Simulation summary

When chalcopyrite BeSnAs2 is calculated with HSE06 with spin-orbit coupling, the DOS effective mass of electrons in the n region is 0.76 m0 and the theoretical excess of the smallest direct bandgap over the fundamental bandgap is 0.19 eV.
When monoclinic ordered BeIn0.5Ga1.5SnAs4 (P2) is calculated with HSE06 with spin-orbit coupling, the DOS effective mass of electrons in the n region is 0.26 m0 and the theoretical excess of the smallest direct bandgap over the fundamental bandgap is 0.12 eV.